DFT results

| crystal | symmetry | case | theory | remark | energy of substitution [eV] |
|---|---|---|---|---|---|
| MgCd2Zn3O6 | Pm | Hg substituting for Cd (site 1 of 2), 1 in 4 | r2SCAN+D4 | - | 1.88 |
| RuAl₂ | I4/mmm | Pd_Ru, on 1 of 16 sublattice sites | PET-OMAD-S (machine-learned potential) | - | 0.59 |
| NaCl-type stannous selenide | - | Rh_Sn, on 1 of 27 sublattice sites | r2SCAN | - | 1.47 |
| Zn₂In₃ | P6₃/mmc | Al_In (10-fold site), on 1 of 18 sublattice sites | LDA | doubtful: it includes the strain energy of another functional's geometry | 0.18 |
| Zr₂Ti₂NbN₅ | R-3m | W_Nb, on 1 of 4 sublattice sites | rMS-RPBEl | doubtful: it includes the strain energy of another functional's geometry | 2.47 |
| BaMgCu₂ | R-3m | Ga_Mg, on 1 of 8 sublattice sites | HSE06 | - | -0.55 |
| In₆Ga₂As₇Sb | Cm | Mg_In (site 2 of 6), on 1 of 18 sublattice sites | PBEsol | - | 0.00 |
| BaSe3 | Cmcm | P substituting for Se (5-fold site), 1 in 24 | SevenNet-0 (machine-learned potential) | - | 1.51 |
| akimotoite (MgSiO3) | R-3 | Fe substituting for Si, 1 in 14 | r2SCAN | doubtful | 5.19 |
| Ba₈Pd₃Cu | R-3m | Ni_Pd, on 1 of 6 sublattice sites | PET-OMat-S (machine-learned potential) | - | 1.40 |
| Y₂Hf₃Zn₂ | R3m | Hg_Zn (next to 4 Hf, 4 Y and 3 Zn), on 1 of 8 sublattice sites | r2SCAN+SOC | doubtful: it includes the strain energy of another functional's geometry | -0.19 |
| zircon-type hafnium(IV) silicate | - | Na_Hf, on 1 of 6 sublattice sites | r2SCAN | - | 13.84 |